Calculated properties

CaZnGa [#194] was studied in r2SCAN meta-GGA, where its Vzz(Zn) equals 10.3 ×10²¹ V/m², its asymmetry parameter of the electric field gradient at Zn equals 0.00, its absolute value of the nuclear quadrupole coupling constant of zinc equals 30.3 MHz, its highest Zn NQR frequency equals 9.08 MHz, its Vzz(Ga) equals 10.5 ×10²¹ V/m² and its asymmetry parameter of the electric field gradient at Ga equals 0.00. C16H16I2O14Zn2 [#5] was studied in r2SCAN with spin–orbit coupling, where its spin-orbit-induced spin splitting in the valence band equals 4 meV, its valence-band spin-splitting coefficient α equals 0.07 eV Å and its conduction band spin-splitting energy equals 5 meV. Np4Ru7Ge6 [Im-3m] was studied in r2SCAN meta-GGA, where its volume equals 16.9 Å3/atom. ScFeGa2 [#63] was studied in r2SCAN meta-GGA, where its magnetic moment on the scandium atom equals -0.12 μ_B and its magnetic moment on the iron atom equals 2.44 μ_B. EuHfSi2O7 [#5] was studied in r2SCAN shifted to the HSE06 gap, where its calculated energy difference ΔE (absorption onset minus band gap) equals 0.21 eV, its direct absorption edge (α = 10 μm⁻¹) equals 3.21 eV, its direct contribution to the absorption coefficient at 589 nm equals 0.00 per μm and its ideal solar conversion efficiency of a 0.5 micron thick PV cell without phonon-assisted absorption equals 5.3 %. Ba3CaPb2O6 [P-3m1] was studied in r2SCAN with spin–orbit coupling, where its spin-orbit-induced spin splitting in the valence band equals 0.00 meV, its valence-band spin-splitting coefficient α equals 0.00 eV Å, its conduction band spin-splitting energy equals 0.00 meV and its spin-splitting parameter α of the conduction band equals 0.00 eV Å. Sc5CoIn4 [#123] was studied in r2SCAN meta-GGA, where its ωp equals 3.76 eV, its rms electron group velocity at EF equals 5.12 ×10⁵ m/s, its interconnect figure of merit ρλ equals 20.5 ×10⁻¹⁶ Ω m², its smallest principal plasma frequency equals 2.67 eV, its largest principal plasma frequency equals 4.20 eV and its ρλ product along the best axis equals 16.6 ×10⁻¹⁶ Ω m². Within r2SCAN meta-GGA, Ba2BeH6 [#164] is found to have a volume of 12.4 Å3/atom.